First-principles data

Task: estimate the HSE06 on r²SCAN geometries result for an In atom (neighbours O at 2.03, 2.08, 2.10, 2.27 and 2.34 Å; nearest metal Zn at 2.93 Å; 2.61 Å from the defect) at interstitial H (charge +1; as a hydroxyl; nearest metals In at 2.6 Å, In at 2.6 Å, In at 3.0 Å, Ga at 3.0 Å and Zn at 3.3 Å) in InGaZnO4 in a low-density amorphous state at 4.75 g/cm³ (remark: such values missed their lab check, which had only other elements; a learned potential made the glass).
Answer: quadrupole coupling C_Q of ¹¹⁵In -386 MHz and field-gradient asymmetry η 0.78